DFT results

At the Quantum ESPRESSO (PBE, equivalent core) level, a −1% strained surface of H2N–Si–O–Si(O)–OH dimers shows a Si 2p shift of the left atom of 1.58 eV and a Si 2p shift of the right atom of 2.38 eV.

According to VASP (PBE, half hole), the −0.5%-strained surface with HO–Si(O)(O)–Si–NH2 dimers has a Si 2p shift of the left atom of 2.89 eV and a Si 2p shift of the right atom of 0.88 eV.

According to Quantum ESPRESSO (PBE, equivalent core), the H-terminated Si–Si(O) dimer under −0.5% strain has a Si 2p shift of the left atom of 0.05 eV and a Si 2p shift of the right atom of 0.66 eV.

According to VASP (PBE, initial state), the silicon dimer terminated by HO– (left) and –Cl (right) at a strain of +1% has a Si 2p shift of the left atom of 0.48 eV.

According to r2SCAN ΔSCF with a full core hole, the +0.5%-strained surface with H-Si-O-Si-NH2 dimer units has a Si 2p shift of the left atom of 1.19 eV and a Si 2p shift of the right atom of 1.34 eV.

According to VASP (PBE, initial state), a surface of H2N–Si–Si–CN dimers strained by −1% has a Si 2p shift of the left atom of 0.30 eV and a Si 2p shift of the right atom of 0.38 eV.

At the Quantum ESPRESSO (PBE, equivalent core) level, a −1% strained surface of F–Si–O–Si(O)–NH2 dimers shows a Si 2p shift of the left atom of 2.18 eV and a Si 2p shift of the right atom of 2.10 eV.

At the r2SCAN ΔSCF with a full core hole level, HO–Si–O–Si(O)–OCH3 dimers at −1% strain shows a Si 2p shift of the left atom of 1.66 eV and a Si 2p shift of the right atom of 2.08 eV.

At the VASP (PBE, half hole) level, the −1% strained F–Si–NH–Si(NH)–F dimer structure shows a Si 2p shift of the left atom of 1.77 eV.